Simulation summary

[r²SCAN] TiSi2O6 [C2/c, #15]: net magnetic moment μ = 0.00 Bohr magnetons per atom
[r2SCAN+rVV10] Sr2V3O9 [Cc, #9]: net magnetic moment μ = 0.00 Bohr magnetons per atom